We ran DFT (LDA) on the lithium copper aluminum telluride LiCuAl2Te4 [No. 82] (remark: without LO-TO splitting) and found that its highest optical phonon frequency at Γ is 372 cm⁻¹.